First-principles data

* Al/Ru-terminated RuAl(110) with adsorbed CH$_3$: r²SCAN+rVV10//rev-vdW-DF2 (remark: the same calculation in rev-vdW-DF2 missed its lab check on binding energies; the slab's lower magnetic state isn't used) Gibbs free energy change on adsorption (harmonic) at 200 °C and 10 Pa -0.95 eV, Gibbs free energy change on adsorption (harmonic) at 300 °C and 10 Pa -0.71 eV, Gibbs free energy change on adsorption (harmonic) at 400 °C and 10 Pa -0.46 eV
* α-cristobalite SiO2(101) with 4.9 single silanols per nm², etch step (*O)3Si(NH2) + H2O(g) → (*O)2Si(NH2)(OH) + *OH (H2O breaking the Si-O back bond), 1.63 nm² cell: HSE06-D3(BJ)//r²SCAN+rVV10 with a ωB97M-V cluster correction (remark: not checked against measurements) binding energy of the reactant to the surface (negative if bound) -0.69 eV
* bare monoclinic HfO2(-111), Cl atom (bonded to Si, and to Hf of the surface; Cl-Si 2.15 Å, Cl-surface Hf 2.83 Å) of intact adsorbed Si2Cl6, coverage 0.76 per nm²: HSE06 ΔSCF on r²SCAN+rVV10 geometries (remark: its lab check passed, but had no case like this; at best metastable, as a reacted form is lower) binding energy E$_b$ of the chlorine 2p3/2 level with respect to the vacuum level of the surface without adsorbates (calibrated to one measured line) 205.11 eV
* lone Ni adatom on 3% biaxially compressed Ag(111): RPBE (remark: not checked against measurements) lowest hopping diffusion barrier 0.034 eV
* TiTaN$_2$ in I4$_1$/amd, vacancy-assisted Sn migration, atomically ordered alloy, impurity substituting for nitrogen and paired with a vacant nitrogen site: r2SCAN (remark: this method missed its lab check) activation energy for diffusion with a frozen-in vacancy concentration 1.92 eV
* germanium dangling bond with two Ge neighbors and one O neighbor, near the interface between Ge(001) and HfO$_2$, 0.4 Å into the Ge from interface 2, the lower (001) face of Ge against HfO2, total charge 0, reaction: Ge-H + H2O → Ge-OH + H2: HSE06 (remark: one path at one site in one model; an end point may not be fully relaxed; may include a change elsewhere in the stack; the climb out of an intermediate well exceeds this barrier; more than one step, with one saddle converged; not checked against measurements) reverse barrier 0.40 eV
* V in Im-3m, Cl trapped at a vacancy, vacancies in equilibrium, under 1 bar of Cl2, if no compound forms: RPBE on rescaled r²SCAN geometries (remark: not checked against measurements; run without spin, though r2SCAN would give the crystal moments) log10 of the chlorine solubility (atoms per host atom) at 100 °C -23.8, log10 of the chlorine solubility (atoms per host atom) at 400 °C -14.6, log10 of the chlorine solubility (atoms per host atom) at 800 °C -10.3
* diffusion of the pair of substitutional S and a vacancy on Co sites along the coincidence interface of Si-terminated CoSi2(111) with β-Si3N4(0001), 4:1 lattice match, 0° rotation, strains of -1.2% and -1.2% in Si$_3$N$_4$: r2SCAN (remark: this method missed its lab check; an idealized interface; may depend on the cell's width; depends on the coverage, as the cell is narrow) segregation energy referenced to the identical defect in bulk CoSi$_2$ (negative values favor segregation) -0.81 eV